DFT results

AuGaClBr$_3$ (P1, No. 1)
functional: DFT-PBEsol
K$_0$: 3 GPa

Sc$_2$TaNbO$_8$ (Pnc2, No. 30)
functional: MACE-MPA-0 (machine-learned potential)
K$_0$: 186 GPa

V$_{10}$Cr (C2/m, No. 12)
functional: DFT-r2SCAN
K$_0$: 199 GPa

Na$_2$YSbTe$_4$ (P2/m, No. 10)
functional: DFT-PBEsol
K$_0$: 31 GPa

Ga$_4$Al$_2$PSb$_5$ (P3m1, No. 156)
functional: vdW-DF2
K$_0$: 39 GPa

TaPtGe (P2$_1$/m, No. 11)
functional: DFT-HSE06
K$_0$: 201 GPa

LiAgAlInS4 (I-4)
functional: DFT-HSE06
K$_0$: 51 GPa

PdAuAgSn2 (P3m1)
functional: DFT-HSE06
K$_0$: 89 GPa

Li7Nb12N24 (P-1), on the lattice of Li7Nb12O24
functional: DFT-PBEsol
K$_0$: 126 GPa

silver zinc tin sulfide (Ama2, No. 40)
functional: MACE-MPA-0 (machine-learned potential)
K$_0$: 51 GPa

SrMg$_2$P$_2$O$_8$ (P-3, No. 147)
functional: MACE-MPA-0 (machine-learned potential)
K$_0$: 71 GPa

Cs$_2$SO$_3$ (P-3m1, No. 164)
functional: PET-OMAD-S (machine-learned potential)
K$_0$: 19 GPa

Rb2NbCl6 (Fm-3m)
functional: DFT-r2SCAN
K$_0$: 16 GPa

Ta6FeP2 (P-62m)
functional: DFT-PBEsol
K$_0$: 238 GPa

Zr$_4$CuIn$_3$ (P4/mmm, No. 123)
functional: DFT-PBEsol
K$_0$: 109 GPa

tantalum diselenide (R3m, No. 160), pressurized to 6 GPa
functional: BEEF-vdW
K$_0$: 78 GPa
measured: TaSe2 (phase not stated) at ambient pressure: bulk modulus = 44 GPa